Computed values

compound  system  theory  result
an isolated pair of neutral Rh and Hf atoms  lowest electronic state found, positive if the Hf end is positive  scalar-relativistic r2SCAN  dipole moment (0.35 Å apart) 2.61 D; dipole moment (0.4 Å apart) 2.00 D; dipole moment (0.45 Å apart) -1.73 D; dipole moment (0.5 Å apart) 1.52 D; dipole moment (0.6 Å apart) 0.97 D; dipole moment (0.7 Å apart) 3.29 D
gaseous MoFCl5  name: pentachlorofluoromolybdenum  ωB97M-V without VV10//ωB97X-D3(BJ)  dipole moment 0.87 D
an isolated pair of neutral Li and Ar atoms  lowest electronic state found, positive if the Ar end is positive  scalar-relativistic r2SCAN  dipole moment (2 Å apart) 3.64 D; dipole moment (2.2 Å apart) 3.37 D; dipole moment (2.4 Å apart) 2.98 D; dipole moment (2.6 Å apart) 2.54 D; dipole moment (2.8 Å apart) 2.05 D; dipole moment (3 Å apart) 1.59 D
gaseous Ti(SiH3)F3  -  ωB97X-D3(BJ)  dipole moment 0.55 D
gaseous InH2(NMe3)  name: dihydrido(trimethylamine)indium  ωB97M-V without VV10//ωB97X-D3(BJ)  dipole moment 4.39 D
gaseous ZnCl(acac)  acac: acetylacetonato  PBE0-D3(BJ)  dipole moment 6.05 D; HOMO energy -7.41 eV; calculated HOMO-LUMO gap 5.54 eV; zero-point energy 299.7 kJ/mol; standard entropy at 298 K 429 J/(mol K); harmonic wavenumber of the strongest infrared band 1645 cm-1
gaseous Ta(O)Et3  -  PBE0-D3(BJ)  dipole moment 3.35 D; HOMO energy -7.45 eV; calculated HOMO-LUMO gap 6.35 eV; zero-point energy 508.9 kJ/mol; standard entropy at 298 K 499 J/(mol K); harmonic wavenumber of the strongest infrared band 1014 cm-1
gaseous SiF2(NH3)  name: amminedifluorosilicon  ωB97M-V without VV10//ωB97X-D3(BJ)  dipole moment 5.15 D
isolated neutral B–Fe atom pair  lowest-lying state found, taken as positive with the positive pole at Fe  scalar-relativistic r2SCAN  dipole moment (0.8 Å apart) 0.35 D; dipole moment (0.9 Å apart) 1.24 D; dipole moment (1 Å apart) 2.37 D; dipole moment (1.1 Å apart) 2.99 D; dipole moment (1.2 Å apart) 3.40 D; dipole moment (1.3 Å apart) 3.70 D
gaseous PbCl4  name: lead tetrachloride  ωB97M-V without VV10//ωB97X-D3(BJ)  dipole moment 0.02 D
isolated neutral Ge–Rb atom pair  lowest-lying state found, taken as positive with the positive pole at Rb  scalar-relativistic r2SCAN  dipole moment (1.3 Å apart) 5.71 D; dipole moment (1.4 Å apart) 5.95 D; dipole moment (1.5 Å apart) 6.15 D; dipole moment (1.6 Å apart) 6.32 D; dipole moment (1.8 Å apart) 6.59 D; dipole moment (2 Å apart) 6.85 D
gaseous MoO(SiH3)Cl2  -  ωB97X-D3(BJ)  dipole moment 0.25 D